Calculated properties

Q: What does r²SCAN+U+rVV10 give for CrTiF8 (space group P-1, triclinic)?
A: The formation energy is -3.08 eV atom⁻¹.